{"formula": "Pd2Si", "sg": "P-62m", "case": "F trapped at a vacancy of Si, the lowest of the inequivalent Si sites, F next to 1 Si, host Si displaced off the lattice sites, including the vacancy's formation, F taken from HF with release of H2, removed Si referred to the pure element", "xc": "r2SCAN+rVV10 on rescaled r2SCAN geometries", "remark": "not checked against measurements", "E_sol (no ZPE) [eV]": 3.29, "solution energy including r2SCAN zero-point energy [eV]": 3.22}
{"formula": "TaN", "sg": "P-6m2", "case": "B trapped at a vacancy of N, B next to 6 Ta, including the vacancy's formation, B taken from B2H6 with release of H2, removed N referred to the pure element", "xc": "RPBE on rescaled r2SCAN geometries", "remark": "not checked against measurements", "E_sol (no ZPE) [eV]": 2.31, "solution energy including r2SCAN zero-point energy [eV]": 2.01}
{"formula": "additional Ca atom in organosilicate glass (SiCOH) with a 25% fraction of CH₂ bridging groups", "case": "charge 0, mean over cells' lowest sites", "xc": "HSE06 on r2SCAN geometries", "remark": "not checked against measurements; the glass is a bond-switching model", "E_sol (ref. free Ca atom) [eV]": -1.58}
{"formula": "a-SiN:H ([H] = 20 at.%, cell composition Si₄₄N₆₂H₂₆)", "case": "one HF molecule, at one cell's lowest site, centred 2.15 Å from the nearest atom of the undisturbed glass, closest contact H to N 1.58 Å", "xc": "rev-vdW-DF2 on r2SCAN+rVV10 geometries", "remark": "not checked against measurements; the glass is a bond-switching model; for the intact gas, which may also react with the glass", "E_sol (vs. free gas, < 0 if bound) [eV]": -0.89}
{"formula": "Ta2N", "sg": "P-31m", "case": "W on Ta's site", "xc": "DFT (r2SCAN)", "remark": "not checked against measurements", "heat of solution of tungsten (references: bulk W and bulk Ta) [eV]": 1.42}
{"formula": "a-SiBCN (8 at.% H, Si₂₈B₂₄N₅₄C₈H₁₀ supercell)", "case": "one Ne atom, at one cell's lowest site, centred 3.16 Å from the nearest atom of the undisturbed glass, closest contact Ne to H 3.17 Å", "xc": "PBE0-D3(BJ) on r2SCAN+rVV10 geometries", "remark": "not checked against measurements; the glass is a bond-switching model", "E_sol (vs. free gas, < 0 if bound) [eV]": -0.10}
{"formula": "MoN", "sg": "Pnma", "case": "Co on Mo's site, rich limits set by the pure elements or spontaneous vacancies, ignoring other compounds", "xc": "RPBE on r2SCAN geometries", "remark": "not checked against measurements; the perfect host can distort, which makes this less sure", "defect formation energy of dissolved Co, Mo-rich chemical potentials, bulk Co reference [eV]": 1.36, "defect formation energy of dissolved Co, N-rich chemical potentials, bulk Co reference [eV]": 0.92}
{"formula": "cubic NiAl", "sg": "Pm3̄m", "case": "interstitial P (Pᵢ), most stable site, P next to 4 Ni and 4 Al, P taken from P2 gas", "xc": "DFT (r2SCAN)", "remark": "not checked against measurements", "E_sol (no ZPE) [eV]": 3.34, "ZPE-corrected solution energy [eV]": 3.39}
{"formula": "additional ruthenium atom in the amorphous Zr₂Al₂O₇ matrix", "case": "charge +3, Fermi level at mid-gap, mean over cells' lowest sites", "xc": "r2SCAN+rVV10 on r2SCAN geometries", "remark": "not checked against measurements; a learned potential made the glass", "formation energy in the Ru-rich limit (bulk Ru reference) [eV]": 2.79, "E_sol (ref. free Ru atom) [eV]": -3.88}
{"formula": "cubic Rh", "sg": "Fm3̄m", "case": "F bound to a monovacancy, F next to 9 Rh, including the vacancy's formation, F taken from F2 gas", "xc": "r2SCAN+rVV10 on rescaled r2SCAN geometries", "remark": "not checked against measurements", "E_sol (no ZPE) [eV]": 0.98, "solution energy including r2SCAN zero-point energy [eV]": 0.97}
{"formula": "non-crystalline Al₂O₃", "case": "one H2O molecule, at one cell's lowest site, centred 1.59 Å from the nearest atom of the undisturbed glass, closest contact H to O 1.64 Å", "xc": "PBE0-D3(BJ) on r2SCAN+rVV10 geometries", "remark": "not checked against measurements; a learned potential made the glass; bonds of the glass change; for the intact gas, which may also react with the glass", "E_sol (vs. free gas, < 0 if bound) [eV]": -1.18}
{"formula": "tetragonal Nb₄N₃", "sg": "I4/mmm", "case": "Co-on-Nb substitution (Co_Nb), the lowest of the inequivalent sites", "xc": "RPBE on r2SCAN geometries", "remark": "not checked against measurements", "heat of solution of cobalt (references: bulk Co and bulk Nb) [eV]": 2.31}
{"formula": "cubic RuAl", "sg": "Pm3̄m", "case": "B bound to the Al vacancy, B next to 8 Ru and 6 Al, including the vacancy's formation, B taken from B2H6 with release of H2, removed Al referred to the pure element", "xc": "RPBE on rescaled r2SCAN geometries", "remark": "not checked against measurements", "E_sol (no ZPE) [eV]": 2.19, "solution energy including r2SCAN zero-point energy [eV]": 1.80}
{"formula": "an extra Li atom in hydrogenated amorphous silicon carbonitride (SiCN:H) with 39% H", "case": "charge +1, Fermi level at mid-gap, mean over cells' lowest sites", "xc": "HSE06 on r2SCAN geometries", "remark": "not checked against measurements; the glass is a bond-switching model; the glass settled further in some cells", "E_sol (ref. free Li atom) [eV]": -2.21}
{"formula": "additional aluminum atom in the amorphous HfO₂ matrix", "case": "charge +1, Fermi level at mid-gap, mean over cells' lowest sites", "xc": "DFT (r2SCAN)", "remark": "not checked against measurements; a learned potential made the glass; charge or spin leaves the guest in some cells; the glass settled further in some cells", "formation energy in the Al-rich limit (bulk Al reference) [eV]": -0.97, "E_sol (ref. free Al atom) [eV]": -4.56}
{"formula": "hexagonal TaSi₂", "sg": "P6₂22", "case": "interstitial Ge (Geᵢ)", "xc": "RPBE on r2SCAN geometries", "remark": "not checked against measurements; it pushes an atom of Si off its site", "Ge defect formation energy (reference: elemental bulk Ge) [eV]": 4.60}
{"formula": "magnesium interstitial in amorphous SiBCN with 8% hydrogen", "case": "charge 0, mean over cells' lowest sites", "xc": "DFT (r2SCAN)", "remark": "not checked against measurements; the glass is a bond-switching model; the guest binds to a flaw of the glass in some cells", "formation energy in the Mg-rich limit (bulk Mg reference) [eV]": -3.15, "E_sol (ref. free Mg atom) [eV]": -4.86}
{"formula": "additional gallium atom in the amorphous Ti₄₂C₁₇N₄₁ matrix", "case": "relaxed from the largest voids, mean over sites", "xc": "PBEsol on r2SCAN geometries", "remark": "not checked against measurements; a learned potential made the glass", "formation energy in the Ga-rich limit (bulk Ga reference) [eV]": 0.41}
{"formula": "additional gallium atom in the amorphous WN matrix", "case": "relaxed from the largest voids, mean over sites", "xc": "DFT (r2SCAN)", "remark": "not checked against measurements; a learned potential made the glass; the glass settled further at some sites", "formation energy in the Ga-rich limit (bulk Ga reference) [eV]": 0.74}
{"formula": "bridged organosilica glass (SiCOH) with 25% CH₂ and 75% O bridges (simulated as Si₃₂C₁₆O₄₈H₃₂)", "case": "one H2 molecule, at one cell's lowest site, centred 2.73 Å from the nearest atom of the undisturbed glass, closest contact H to H 2.65 Å", "xc": "r2SCAN on r2SCAN+rVV10 geometries", "remark": "not checked against measurements; the glass is a bond-switching model", "E_sol (vs. free gas, < 0 if bound) [eV]": -0.04}
{"formula": "normal-density amorphous SiO₂ generated by bond switching", "case": "one N2 molecule, at one cell's lowest site, centred 3.13 Å from the nearest atom of the undisturbed glass, closest contact N to O 3.05 Å", "xc": "rev-vdW-DF2 on r2SCAN+rVV10 geometries", "remark": "not checked against measurements; the glass is a bond-switching model", "E_sol (vs. free gas, < 0 if bound) [eV]": -0.25}
{"formula": "additional nickel atom in the amorphous CaMgSi₂O₆ matrix", "case": "charge -1, Fermi level at mid-gap, mean over cells' lowest sites", "xc": "DD-PBE0 on r2SCAN geometries", "remark": "not checked against measurements; a learned potential made the glass", "E_sol (ref. free Ni atom) [eV]": 0.85}
{"formula": "cubic Ir", "sg": "Fm3̄m", "case": "interstitial H (Hᵢ), most stable site, H taken from H2 gas", "xc": "PBEsol on rescaled r2SCAN geometries", "E_sol (no ZPE) [eV]": 0.85, "solution energy including r2SCAN zero-point energy [eV]": 0.81}
{"formula": "non-crystalline Si₄O₅N₂", "case": "one Kr atom, at one cell's lowest site, centred 2.68 Å from the nearest atom of the undisturbed glass, closest contact Kr to O 2.88 Å", "xc": "r2SCAN on r2SCAN+rVV10 geometries", "remark": "not checked against measurements; a learned potential made the glass", "E_sol (vs. free gas, < 0 if bound) [eV]": 0.45}
{"formula": "cubic TaC", "sg": "Fm3̄m", "case": "interstitial F (Fᵢ), most stable site, F takes a site of C and pushes that atom out, F next to 6 Ta and 4 C, host C displaced off the lattice sites, F taken from HF with release of H2", "xc": "r2SCAN+rVV10 on rescaled r2SCAN geometries", "remark": "not checked against measurements", "E_sol (no ZPE) [eV]": 5.38, "solution energy including r2SCAN zero-point energy [eV]": 5.32}
{"formula": "interstitial Al atom in borosilicate glass with a B:Si ratio of 4:15", "case": "charge +1, Fermi level at mid-gap, mean over cells' lowest sites", "xc": "DD-PBE0 on r2SCAN geometries", "remark": "not checked against measurements; the glass is a bond-switching model", "E_sol (ref. free Al atom) [eV]": -2.59}
{"formula": "low-density a-SiO₂ with one extra Na atom", "case": "charge +1, Fermi level at mid-gap, mean over cells' lowest sites", "xc": "PBEsol on r2SCAN geometries", "remark": "not checked against measurements; the glass is a bond-switching model", "formation energy in the Na-rich limit (bulk Na reference) [eV]": -1.53, "E_sol (ref. free Na atom) [eV]": -2.68}
{"formula": "a-SiCN:H (39 at.% H, Si₃₆N₂₂C₂₈H₅₄)", "case": "one NO molecule, at one cell's lowest site, centred 2.31 Å from the nearest atom of the undisturbed glass, closest contact N to H 2.27 Å", "xc": "PBE0-D3(BJ) on r2SCAN+rVV10 geometries", "remark": "not checked against measurements; the glass is a bond-switching model; the search can miss sites where the gas takes an electron or reacts", "E_sol (vs. free gas, < 0 if bound) [eV]": -0.19}
{"formula": "cubic Al₃Sc", "sg": "Pm3̄m", "case": "interstitial I (Iᵢ), most stable site, I takes a site of Al and pushes that atom out, I next to 10 Al and 4 Sc, host Al displaced off the lattice sites, I taken from I2 gas", "xc": "PBEsol on rescaled r2SCAN geometries", "remark": "not checked against measurements; the small cell strains the interstitial, raising its energy", "E_sol (no ZPE) [eV]": 5.17, "solution energy including r2SCAN zero-point energy [eV]": 5.18}
{"formula": "non-crystalline Zr₂Al₂O₇", "case": "one He atom, at one cell's lowest site, centred 2.19 Å from the nearest atom of the undisturbed glass, closest contact He to O 2.30 Å", "xc": "r2SCAN+rVV10", "remark": "not checked against measurements; a learned potential made the glass", "E_sol (vs. free gas, < 0 if bound) [eV]": 0.50, "ZPE correction to E_sol [eV]": 0.07}
{"formula": "W", "sg": "Im-3m", "case": "interstitial O, most stable site, O next to 4 W, O taken from H2O with release of H2", "xc": "PBEsol on rescaled r2SCAN geometries", "remark": "the same calculation in r2SCAN missed its lab check on heats of solution", "E_sol (no ZPE) [eV]": 3.30, "solution energy including r2SCAN zero-point energy [eV]": 3.12}
{"formula": "amorphous SiOCN with 11% H (modelled as Si40O40N18C10H14)", "case": "one N2 molecule, at one cell's lowest site, centred 2.8 Å from the nearest atom of the undisturbed glass, closest contact N to H 2.56 Å", "xc": "rev-vdW-DF2 on r2SCAN+rVV10 geometries", "remark": "not checked against measurements; the glass is a bond-switching model; for the intact gas, which may also react with the glass", "E_sol (vs. free gas, < 0 if bound) [eV]": -0.28}